Calculated properties

When L10 PdNi (space group P4/mmm) is calculated with MEAM (force field), the compression modulus is 188 GPa.

When ZnCd<sub>7</sub>S<sub>2</sub>Se<sub>2</sub>Te<sub>4</sub> (space group Pm, No. 6) is calculated with PET-OMat-S (machine-learned potential), the compression modulus is 41 GPa.

When Mg<sub>2</sub>CdZn<sub>2</sub>CuO<sub>6</sub> (space group Cm, No. 8) is calculated with MACE-MPA-0 (machine-learned potential), the compression modulus is 114 GPa.

We ran PET-MAD-S 1.6 (machine-learned potential) on W<sub>3</sub>Mo<sub>4</sub> (space group C2/m, No. 12) and found that its compression modulus is 209 GPa.

When cubic vacancy-ordered double perovskite Rb<sub>2</sub>SnI<sub>6</sub> is calculated with DFT (LDA), the compression modulus is 24 GPa.

When NaLiSi<sub>4</sub>N<sub>6</sub> (space group Cm, No. 8) is calculated with DFT (PBEsol), the compression modulus is 174 GPa.

When Ca3Ag2AuPSb2 (space group Pm) is calculated with PET-OMat-S (machine-learned potential), the compression modulus is 55 GPa.

We ran MACE-MPA-0 (machine-learned potential) on Ge<sub>2</sub>SeS<sub>3</sub> (space group P1, No. 1) (remark: doubtful: it relaxed to a cell whose proportions differ from the given one's by over 8%) and found that its compression modulus is 11 GPa.

When Sn4GeSi4C3 (space group Cm) is calculated with MACE-MPA-0 (machine-learned potential) (remark: doubtful: it relaxed to a cell whose proportions differ from the given one's by over 8%), the compression modulus is 75 GPa.

When Hf<sub>2</sub>S<sub>3</sub>Se (space group Cm, No. 8) is calculated with PET-OMAD-S+D3(BJ) (machine-learned potential), the compression modulus is 46 GPa.

When Zn<sub>2</sub>SeS (space group P-4m2, No. 115) is calculated with DFT (r2SCAN), the compression modulus is 71 GPa.

We ran EAM (force field) on TaW<sub>6</sub> (space group C2/m, No. 12) and found that its compression modulus is 288 GPa.

We ran PET-OMAD-S (machine-learned potential) on RuIr (space group P4/mmm, No. 123) and found that its compression modulus is 345 GPa.

When TaNbN (space group P31m, No. 157) is calculated with MACE-MPA-0 (machine-learned potential), the compression modulus is 279 GPa.

We ran SevenNet-0 (machine-learned potential) on CdZnO<sub>2</sub> (space group P3m1, No. 156) and found that its compression modulus is 107 GPa.

When Au<sub>2</sub>Cu<sub>3</sub> (space group C2/m, No. 12) is calculated with EAM (force field), the compression modulus is 211 GPa.

We ran PET-OMat-S (machine-learned potential) on B<sub>4</sub>N<sub>3</sub>P (space group Cm, No. 8) and found that its compression modulus is 274 GPa.

We ran DFT (PBEsol) on AuIn<sub>2</sub>Sn<sub>2</sub> (space group Aea2, No. 41) and found that its compression modulus is 59 GPa.

When B2 ScRu (space group Pm-3m) is calculated with PET-OMat-S (machine-learned potential), the compression modulus is 137 GPa.

We ran DFT (PBE) on Na4BrCl3 (space group Pm-3m) and found that its compression modulus is 23 GPa.

When In<sub>2</sub>GaAl<sub>2</sub>P<sub>5</sub> (space group R3m, No. 160) is calculated with SevenNet-0 (machine-learned potential), the compression modulus is 71 GPa.

When In<sub>4</sub>P<sub>3</sub>Sb (space group P-43m, No. 215) is calculated with DFT (LDA), the compression modulus is 62 GPa.

When BaSr<sub>2</sub>CdGe<sub>4</sub>Si (space group Cm, No. 8) is calculated with PET-MAD-S 1.6 (machine-learned potential), the compression modulus is 45 GPa.

When Ca3Ag3AsP2 (space group P-62m) is calculated with AM05, the compression modulus is 74 GPa.

We ran PET-OMat-S+D3(BJ) (machine-learned potential) on CuAg<sub>2</sub>TeS<sub>3</sub>Cl (space group Cm, No. 8) and found that its compression modulus is 46 GPa.

We ran SevenNet-0+D3(BJ) (machine-learned potential) on Bi<sub>3</sub>SbS<sub>2</sub>Te<sub>4</sub> (space group Cm, No. 8) and found that its compression modulus is 42 GPa.

We ran MEAM (force field) on Fe<sub>2</sub>CoNi<sub>3</sub> (space group C2, No. 5) and found that its compression modulus is 191 GPa.

When Zn<sub>8</sub>Se<sub>2</sub>Te<sub>5</sub>S (space group Pm, No. 6) is calculated with PET-MAD-S 1.6 (machine-learned potential), the compression modulus is 52 GPa.

When TaNbW<sub>3</sub> (space group I4mm, No. 107) is calculated with MACE-MPA-0 (machine-learned potential), the compression modulus is 307 GPa.

We ran PET-MAD-S 1.6 (machine-learned potential) on Sn<sub>3</sub>GeF<sub>8</sub> (space group C2, No. 5) and found that its compression modulus is 15 GPa.

We ran MACE-MPA-0 (machine-learned potential) on VMo<sub>3</sub>N<sub>4</sub> (space group P6<sub>3</sub>/mmc, No. 194) and found that its compression modulus is 378 GPa.

We ran GFN1-xTB (tight binding) on Ga<sub>4</sub>Al<sub>2</sub>As<sub>5</sub>P (space group P1, No. 1) and found that its compression modulus is 60 GPa.